Computed values

We ran DFT (PBEsol) on Ho₂CsTe₃ in R3m and found that its middle plasma frequency divided by the lowest is 11.1.